Calculated properties

Within r2SCAN with a full core hole, the mean spectrum of 8 random O atoms in amorphous InGaZnO4 (defect-free, quenched sample 5, 1 eV broadening, energy scale calibrated to ZnO's measured peak) (remark: such values missed their lab check; a learned potential made the glass) is found to have an onset energy of the oxygen K-edge NEXAFS spectrum at the 0.25 Mb level of 532.15 eV, a centre of gravity of the oxygen K-edge X-ray absorption spectrum over 528–548 eV of 538.53 eV, an O K-edge XAS peak position (1st of 2 peaks) of 534.5 eV and an energy of the 2nd of 2 maxima in the oxygen K-edge X-ray absorption spectrum of 538.1 eV. Within r2SCAN with half a core hole, an O atom (neighbours In at 2.10 Å (which has 5 O), In at 2.19 Å (5 O), In at 2.20 Å (6 O), In at 2.22 Å (6 O)) in amorphous indium gallium zinc oxide with an atomic ratio of In:Ga:Zn = 3:1:2 (defect-free quenched configuration #1, spectral broadening 1 eV, measured ZnO peak used as the energy calibration standard) (remark: such values missed their lab check; a learned potential made the glass) is found to have an onset energy of the oxygen K-edge NEXAFS spectrum at the 0.25 Mb level of 531.41 eV, a centre of gravity of the oxygen K-edge X-ray absorption spectrum over 528–548 eV of 538.55 eV, an O K-edge XAS peak position (1st of 2 peaks) of 533.5 eV and an energy of the 2nd of 2 maxima in the oxygen K-edge X-ray absorption spectrum of 538.9 eV. A hydroxyl's O at interstitial H (charge +1) in amorphous indium gallium zinc oxide with an atomic ratio of In:Ga:Zn = 4:1:1 was studied in r2SCAN with half a core hole (remark: such values missed their lab check; a learned potential made the glass; some sites aren't minima in HSE06; some sites include a lasting rearrangement of the glass), where its site-averaged O K-edge XANES onset energy (16 sites, 0.25 Mb cross-section criterion, 1 eV broadening, energy scale aligned with the measured ZnO peak) equals 533.23 eV, its lowest O K-edge XAS onset energy among 16 sites (at a cross section of 0.25 Mb, broadened by 1 eV, aligned to the experimental ZnO peak) equals 532.54 eV, its 16-site maximum of the O K-shell photoabsorption threshold Eth (0.25 Mb crossing, 1 eV smearing, calibrated to the experimental ZnO peak position) equals 534.26 eV, its 1σ(E_onset) for O K-edge absorption over 16 sites equals 0.41 eV, its site-averaged O K-edge XANES onset energy (3 sites with 2 In nearest neighbors, 0.25 Mb cross-section criterion, 1 eV broadening, energy scale aligned with the measured ZnO peak) equals 532.92 eV and its mean E_onset at the O K edge (5 sites bonded to 2 In + 1 Zn, threshold 0.25 Mb, broadening 1 eV, calibrated to expt. ZnO peak) equals 533.13 eV. An O atom (neighbours Ga at 1.82 Å (which has 4 O), In at 2.07 Å (5 O), In at 2.09 Å (6 O)) in amorphous indium gallium zinc oxide with an atomic ratio of In:Ga:Zn = 3:1:1 (defect-free quenched configuration #4, spectral broadening 1 eV, measured ZnO peak used as the energy calibration standard) was studied in r2SCAN with a full core hole (remark: such values missed their lab check; a learned potential made the glass), where its onset energy of the oxygen K-edge NEXAFS spectrum at the 0.25 Mb level equals 532.01 eV, its centre of gravity of the oxygen K-edge X-ray absorption spectrum over 528–548 eV equals 538.81 eV, its O K-edge XAS peak position (1st of 4 peaks) equals 534.8 eV, its energy of the 2nd of 4 maxima in the oxygen K-edge X-ray absorption spectrum equals 537.2 eV, its hν at O K-edge XAS peak 3 of 4 equals 540.3 eV and its O K-edge NEXAFS peak position (4th of 4) equals 545.3 eV. Within LAK with a full core hole on r2SCAN geometries, an O atom (neighbours Zn at 1.96 Å (which has 5 O), Zn at 2.05 Å (5 O), Zn at 2.05 Å (5 O), In at 2.11 Å (6 O)) in amorphous In-Ga-Zn oxide (In:Ga:Zn = 1:3:2) (defect-free, quenched sample 3, 1 eV broadening, energy scale calibrated to ZnO's measured peak) (remark: such values missed their lab check; a learned potential made the glass) is found to have an onset energy of the oxygen K-edge NEXAFS spectrum at the 0.25 Mb level of 531.87 eV, a centre of gravity of the oxygen K-edge X-ray absorption spectrum over 528–548 eV of 538.62 eV, an O K-edge XAS peak position (1st of 3 peaks) of 533.9 eV, an energy of the 2nd of 3 maxima in the oxygen K-edge X-ray absorption spectrum of 537.8 eV and a hν at O K-edge XAS peak 3 of 3 of 540.4 eV. An O atom (neighbours Zn at 1.93 Å (which has 4 O), In at 2.05 Å (5 O), In at 2.17 Å (5 O)) in amorphous In-Ga-Zn oxide (In:Ga:Zn = 1:1:2) (defect-free, quenched sample 2, 1 eV broadening, energy scale calibrated to ZnO's measured peak) was studied in r2SCAN with half a core hole (remark: such values missed their lab check; a learned potential made the glass), where its onset energy of the oxygen K-edge NEXAFS spectrum at the 0.25 Mb level equals 531.19 eV, its centre of gravity of the oxygen K-edge X-ray absorption spectrum over 528–548 eV equals 538.40 eV, its O K-edge XAS peak position (1st of 3 peaks) equals 533.0 eV, its energy of the 2nd of 3 maxima in the oxygen K-edge X-ray absorption spectrum equals 537.7 eV and its hν at O K-edge XAS peak 3 of 3 equals 546.7 eV. Within r2SCAN with a full core hole, an O atom (of a hydroxyl; neighbours In at 2.29 Å (which has 6 O), In at 2.34 Å (6 O), In at 2.43 Å (6 O); H at 0.974 Å; 0.97 Å from the defect) at interstitial H (charge +1; as a hydroxyl; nearest metals In at 2.6 Å, In at 2.7 Å, In at 2.7 Å, Ga at 2.9 Å and In at 3.0 Å) in amorphous indium gallium zinc oxide with an atomic ratio of In:Ga:Zn = 10:1:1 (1 eV line broadening, absolute energy scale set by the measured peak of ZnO) (remark: such values missed their lab check; a learned potential made the glass) is found to have an onset energy of the oxygen K-edge NEXAFS spectrum at the 0.25 Mb level of 533.32 eV, a centre of gravity of the oxygen K-edge X-ray absorption spectrum over 528–548 eV of 538.92 eV and an O K-edge absorption peak energy (single peak) of 535.7 eV. An O atom (neighbours Zn at 1.94 Å (which has 3 O), Zn at 2.03 Å (4 O), Zn at 2.04 Å (4 O), In at 2.10 Å (5 O); 1.7 Å from the defect) at an O vacancy (charge +2; the missing O was bonded to 1 In and 3 Zn; nearest metals Zn at 2.0 Å, Zn at 2.2 Å, Zn at 2.5 Å, In at 2.6 Å and Zn at 3.4 Å) in amorphous indium-zinc oxide (1:1 In:Zn) (1 eV line broadening, absolute energy scale set by the measured peak of ZnO) was studied in r2SCAN with a full core hole (remark: such values missed their lab check; a learned potential made the glass), where its onset energy of the oxygen K-edge NEXAFS spectrum at the 0.25 Mb level equals 532.09 eV, its centre of gravity of the oxygen K-edge X-ray absorption spectrum over 528–548 eV equals 538.56 eV, its O K-edge XAS peak position (1st of 2 peaks) equals 533.6 eV and its energy of the 2nd of 2 maxima in the oxygen K-edge X-ray absorption spectrum equals 539.1 eV.